wurtzite AlN, S_N–Be_Al, global-minimum configuration found for each charge state; HSE06 (remark: not checked against measurements); lowest principal value of the elastic dipole (positive if it expands the crystal) (charge +1, Fermi level at the valence band top) 7.9 eV; middle principal value of the elastic dipole (positive if it expands the crystal) (charge +1, Fermi level at the valence band top) 10.6 eV; highest principal value of the elastic dipole (positive if it expands the crystal) (charge +1, Fermi level at the valence band top) 18.4 eV
MgO in Fm-3m, Ga on Mg's site next to interstitial H, in its lowest form at each charge; DD-r2SCAN (remark: not checked against measurements); lowest principal value of the elastic dipole (positive if it expands the crystal) (charge -2, Fermi level at the valence band top) 28.3 eV; middle principal value of the elastic dipole (positive if it expands the crystal) (charge -2, Fermi level at the valence band top) 29.2 eV; highest principal value of the elastic dipole (positive if it expands the crystal) (charge -2, Fermi level at the valence band top) 29.2 eV